Calculated properties

Calculations on the Oᵢ–Oᵢ complex in 4H-SiC (4H polytype, charge -1, spin 1/2, about C1 symmetry, nucleus: Si with 1 O at 1.81 Å and 4 C at 1.90 to 2.00 Å, 2.0 Å from the atom with the most spin) with DD-PBE0 on HSE06 geometries (remark: this charge is never the stable one; the isotropic part lacks core polarization) yield a ²⁹Si a_iso of 8.77 MHz and an anisotropic ²⁹Si hyperfine constant b (A∥ = a + 2b) of -2.68 MHz.
With ωB97M-V/C-PCM//B3LYP-D4, we obtain for neutral Si–N hydrolysis of Si(NHSiH₃)(NH₂)₂-NHSiH₃ (Si3N4 cluster model) in water (associative pathway in pure water, 3 extra explicit H2O) (remark: this method missed its lab check) a complexation free energy at 25 °C (reactant complex minus separated reactants) of 17.7 kJ mol⁻¹, a G_rel of the 1st TS (forming Si–O bond, 25 °C, zero at separated reactants) of 84.6 kJ mol⁻¹, a relative free energy ΔG of the adduct IM1 at 25 °C (separated reactants taken as zero) of 5.1 kJ mol⁻¹, a ΔG of TS2 vs. separated reactants (H transfer, 25 °C) of 48.9 kJ mol⁻¹, a relative free energy at 25 °C of the adduct formed as the second intermediate, with the sum of the isolated reactants set to zero of 44.5 kJ mol⁻¹ and an Int3 adduct free energy vs. free reactants (25 °C) of 33.1 kJ mol⁻¹.
Calculations on the gas-phase abstraction Al(CH3CH(CH3)O)(CH3)2 + CH3 → Al(CH3CH(CH3)O)(CH2)(CH3) + CH4 with ωB97X-D3(BJ) yield an entropy of reaction at 298 K and 1 bar of -12.3 J/(mol K) and a reaction zero-point energy change ΔE_ZPE of 6.7 kJ mol⁻¹.
With HSE06, we obtain for Hf_Mo+V_Se defect complex in free-standing 2H-MoSe₂ single layer (remark: not checked against measurements) a binding energy for neutral defects (energy cost of separating the pair) of 0.30 eV.
Calculations on one Mg atom on free-standing graphene with a four-atom hole (one C and its three neighbours) whose 6 rim atoms each carry one H with rev-vdW-DF2 on r2SCAN+rVV10 geometries (remark: the same calculation in r2SCAN+rVV10 missed its lab check) yield an E_ads at the most favorable site, referenced to the isolated atom, positive for binding of 0.25 eV, an energy at the top of the pass-through barrier, relative to the atom far from the sheet of 0.66 eV, a most favorable site energy, adatom on the perfect sheet as reference of -0.10 eV and a ΔETS for passing through the sheet (ref. adatom on pristine sheet) of 0.81 eV.
With transition-state theory on ωB97M-V//r2SCAN+rVV10, we obtain for the reaction O-H* + InCp → O-In* + CpH (InCp = (cyclopentadienyl)indium) on amorphous SiO2 with 4.1 OH per nm² (1.45 nm² cell, gas at 10 Pa) (remark: r2SCAN+rVV10 missed its lab check on sticking probabilities; one patch of a glass that a learned potential made; the adsorbed and transition states count from slightly different forms of the surface; the slab has a lower form) a log10(r_net / s⁻¹) per site at 150 °C, competing reactions neglected of -0.2, a log10(r_net / s⁻¹) per site at 250 °C, competing reactions neglected of 0.0, a log10(r_net / s⁻¹) per site at 350 °C, competing reactions neglected of 0.2 and a log10(r_net / s⁻¹) per site at 450 °C, competing reactions neglected of 0.3.
Calculations on 2H-WS₂:N (P63/mmc, [N] = 5.7×10²⁰ cm⁻³, 1.56% of S sites) (layered crystal in bulk form, neutral dopant superlattice, r2SCAN+rVV10 cell parameters of the undoped host, SOC excluded) with TASK on r2SCAN+rVV10 geometries (remark: not checked against measurements; the mass is rough, as the band is strongly mixed) yield a band velocity at the Fermi surface normalized to the undoped band's (corrected for the dopant array's band folding) of 0.86.
Calculations on the reaction AlEt3 → C6H14Al* + H* (by C-H scission; AlEt3 = triethylaluminium) at a full inhibitor layer of butanethiol (bound by BuSH → C4H9S* + ½ H2; 5.9 per nm²), less one molecule per cell, on Mo (110), bare (cell footprint 1.54 nm²) with rev-vdW-DF2//r2SCAN+rVV10 (remark: not checked against measurements; an unconfirmed saddle; the inhibitors move aside, over an unknown barrier; the top may be a constrained point on the way into the layer) yield a transition-state energy relative to the separated reactants of 1.33 eV, an ETS − EIS, with the adsorbed state as initial state (IS) of 1.86 eV and a change in transition-state energy due to the inhibitor (inhibited − uninhibited, most favorable site on each) of 3.18 eV.
With HSE06, we obtain for oxygen vacancy near the a-HfO₂/a-InGa₃Zn₂O₈ interface (layer: amorphous InGa₃Zn₂O₈, distance from interface 1: 0.7 Å, bonded atoms: 1 Ga + 1 Hf + 1 Zn) (remark: one site in one model) a net spin moment of the cell at charge 0 of 0.00 μ_B and a minimum Ga-Zn distance across the vacancy (q = 0) of 2.43 angstrom.
With HISS, we obtain for a Br_O center in corundum (Al₂O₃) (total spin moment of 0 μB in the +1 charge state and 1 μB in the 0 charge state) (remark: one charge is never the lowest (negative U); from an extrapolated curve; such values missed their lab check) an energy released on relaxing charge state 0 from the equilibrium geometry of charge state +1 to its own of 2.95 eV.
Calculations on PtCl* + H* → Pt* + HCl* on the Si-terminated PtSi(011) surface (lattice parameters b < a < c) with rev-vdW-DF2 (remark: this method puts whole depositions too far uphill) yield a reaction energy with each species adsorbed separately of 1.59 eV.
With HSE06 on r2SCAN+rVV10 geometries, we obtain for perovskite SrTiO3 with 3 Hf for Ti in 8 formula units (one quasi-random cell, stress-free) (remark: not checked against measurements) a total energy minus the combined energy of 0.625 SrTiO₃ and 0.375 SrHfO₃, each in the perovskite structure of 67.9 meV per formula unit.
Calculations on an Al atom (bonded to 3 O at 1.80 to 1.82 Å and 1 As at 2.41 Å; 0.9 Å into the amorphous Al2O3 from the interface) in a stack of As-terminated GaAs(001)/Al₂O₃ heterostructure with r2SCAN ΔSCF on HSE06 geometries (remark: atoms' shifts narrowly missed their lab check; one small model of the interface; the frozen core made Al's shifts 12% off in test molecules) yield an Al 2p BE shift (reference: mean peak position inside the amorphous Al₂O₃ film) of -0.98 eV.
With r2SCAN+rVV10, we obtain for Sn_2 cluster supported on a MoS₂ monolayer (lowest-energy structure lying parallel to the surface) a minimum intra-cluster Sn-Sn bond length of 2.83 angstrom, a nearest-neighbour distance to surface S of 2.56 angstrom, a sum of the Bader charges of the cluster atoms of 0.51 e, a total Hirshfeld spin moment of the cluster of 0.0 μ_B and a cluster adhesion energy referenced to the unrelaxed gas-phase cluster in its supported shape (positive means bound) of 1.38 eV.
Calculations on a Mo atom (in C5MoO5; bonded to 5 C, and to 2 Ge of the surface) of reacted Mo(CO)6 (split into C5MoO5 (on Ge) and CO (on Ge)) on bare Ge(100), with buckled dimers (p(2×2)) (coverage 0.78 per nm²) with PBEsol ΔSCF on r2SCAN+rVV10 geometries (remark: not checked against measurements; other products may be lower; less sure for a transition metal in a compound) yield a core-level Mo 3d5/2 binding-energy shift (relative to Mo bonded to 6 C in gaseous hexacarbonylmolybdenum) of -1.88 eV.
With CCSD(T)//PBE0-D3(BJ), we obtain for the gas-phase reaction Si2Cl6 + H2O → Si(SiCl3)Cl2(OH) + HCl (remark: not checked against measurements; the barrier from the reactants' complex may be much higher) an enthalpy of activation at 298 K (one step, relative to separated reactants) of 72.2 kJ mol⁻¹.